TcNi2B2(31-2) slab in No. 12, nonmagnetic calculation
functional: DFT (r2SCAN)
surface energy per unit area: 2.37 J m-2